| Crystal | Symmetry | Functional | Computed lowest direct bandgap [eV] | Harmonic average of the effective mass of holes over crystal directions [m_e] |
|---|---|---|---|---|
| CoPTe | Pca2_1 | DFT-HSE06 | 1.283 | 0.259 |